{"formula": "tungsten molybdenum silicide WMo₃Si₈", "sg": "P4/mmm, tetragonal", "case": "partner: SrTiO3(001), face: (0 0 1)", "xc": "r²SCAN+rVV10", "work of adhesion to the SrTiO₃(001) surface from r2SCAN with the rVV10 van der Waals correction [J/m2]": 1.51}
{"formula": "InZr2SnTe2", "sg": "P-4m2", "case": "partner: SrTiO3(001)", "xc": "r²SCAN+rVV10", "work of adhesion to the SrTiO₃(001) surface from r2SCAN with the rVV10 van der Waals correction [J/m2]": 0.55, "r2SCAN+rVV10 wetting ratio with SrTiO₃(001)": 0.48}